Nb-V-Ru-Zn compound Nb<sub>2</sub>VRu<sub>6</sub>Zn<sub>3</sub> (space group Immm, No. 71)
functional: DFT-PBEsol
v<sub>L</sub> (polycrystal): 5.893 km/s
aggregate shear-wave velocity V<sub>S</sub>: 2.881 km/s
Debye temperature Θ<sub>D</sub> from the average sound velocity: 401.0 K

In<sub>6</sub>Al<sub>2</sub>P<sub>5</sub>As<sub>3</sub> (space group P1, No. 1), aluminum-site silicon (next to 2 As and 2 P), 1/4 substitution
functional: MACE-MPA-0+D3(BJ) (machine-learned potential)
energy of substitution: 1.25 eV

La-Ir-Al-Sn compound La<sub>2</sub>Ir<sub>4</sub>AlSn<sub>3</sub> (space group P-4m2, No. 115), neutral lanthanum-site vacancy, 30-atom simulation cell, with respect to the elemental phases
functional: vdW-DF-C09
remark: doubtful: it includes the strain energy of another functional's geometry
defect formation energy: 4.85 eV

indium gallium aluminum phosphide InGa<sub>2</sub>AlP<sub>4</sub> (space group I-4, No. 82), aluminum-site cadmium, 1/4 substitution
functional: hybrid DFT (HSE06)
remark: doubtful: it includes the strain energy of another functional's geometry
energy of substitution: 2.37 eV

Si<sub>27</sub>PC<sub>4</sub> (space group P1, No. 1), middle pair
functional: DFT (r2SCAN)
shortest P–P distance: 3.445 Å

magnesium vanadium oxide MgVO<sub>3</sub> (space group Cmcm, No. 63), magnesium-site phosphorus, 1/6 substitution
functional: SOGGA
remark: doubtful
computed largest eigenvalue gap in the neighborhood of the Fermi level: 1.049 eV

MoCo6Al (space group P-6m2)
functional: DFT (r2SCAN)
remark: doubtful
density of states within about 0.4 eV of the Fermi energy: 0.891 states/eV per atom
spin polarization P close to the Fermi level: -46.32 %
maximum spin magnetic moment on a single atom: 1.322 Bohr magnetons

Ti2Ag (space group I4/mmm), Si substituting for Ti, 1 in 18
functional: DFT-PBEsol
density of states within about 0.4 eV of the Fermi energy: 0.807 states/eV per atom